Computed values

thermal ALD of Ni on Ni(111) with an Ni(iPr-dad)2 pulse, an O$_{3}$ pulse and a final H$_{2}$ pulse per cycle, doses: 10 Pa for 2 s then 100 Pa for 10 s then 100 Pa for 10 s, with 5 s purges, iPr-dad: 1,4-diisopropyl-1,4-diazabutadiene | a mean-field microkinetic model on optB88-vdW//rev-vdW-DF2 (worse than guessing on published processes) (remark: this model missed its lab check; the model has no sink for the precursor's carbon, so any that stays limits growth) | lowest temperature of the ALD window (scanned from 50 to 400 °C) 250 °C
Ru thermal ALD on the Ru(0001) surface with sequential Ru(Me-amd)2(CO)$_{2}$, O$_{2}$ and CH$_{3}$OH pulses, doses: 10 Pa for 2 s then 100 Pa for 10 s then 100 Pa for 10 s, with 5 s purges, Me-amd: N,N'-dimethylacetamidinate | a mean-field microkinetic model on rev-vdW-DF2 (worse than guessing on published processes) (remark: this model missed its lab check; the precursor already loosens a ligand as it lands; the model has no sink for the precursor's carbon, so any that stays limits growth; the precursor may go on decomposing, so the real window may end far lower; the film may be impure) | lowest temperature of the ALD window (scanned from 50 to 400 °C) 225 °C
thermal Mo ALD on Mo(111) from cyclopentadienylmolybdenum dicarbonyl nitrosyl followed by H$_{2}$O, doses: 10 Pa for 2 s then 100 Pa for 10 s, with 5 s purges | a mean-field microkinetic model on r²SCAN+rVV10//rev-vdW-DF2 (worse than guessing on published processes) (remark: this model missed its lab check; the precursor already loosens a ligand as it lands; the model has no sink for the precursor's carbon, so any that stays limits growth; saturation is unsure, as dense layers rebuild the surface) | lowest temperature of the ALD window (scanned from 50 to 400 °C) 375 °C
thermal ALD of Pt on Pt(111) from Pt(CH3)2(CO)2, then O2, then CH3OH, doses: 10 Pa for 2 s then 100 Pa for 10 s then 100 Pa for 10 s, with 5 s purges | a mean-field microkinetic model on r²SCAN+rVV10//rev-vdW-DF2 (worse than guessing on published processes) (remark: this model missed its lab check; the model has no sink for the precursor's carbon, so any that stays limits growth; saturation is unsure, as dense layers rebuild the surface) | lowest temperature of the ALD window (scanned from 50 to 400 °C) 325 °C